{"formula": "wurtzite-type ZnO(10-10), clean surface", "case": "ligand transfer O* + Hacnac → O-H* + acnac* (acnac = 4-iminopent-2-en-2-olate), which hands acnac to a top Zn atom (originally bonded to 3 O), 1.34 nm² supercell", "xc": "transition-state theory on ωB97M-V//r2SCAN+rVV10", "remark": "not checked against measurements", "log10(k/s⁻¹) from the adsorbed state at 150 °C": 11.7, "log10(k/s⁻¹) from the adsorbed state at 250 °C": 11.9, "log10(k/s⁻¹) from the adsorbed state at 350 °C": 12.1}
{"formula": "CF adsorbed on bare Rh(111)", "case": "coverage 1.01 per nm², intact", "xc": "vdW-DF2", "remark": "the same calculation in r2SCAN+rVV10 missed its lab check", "adsorption energy (negative if bound) [eV]": -4.44}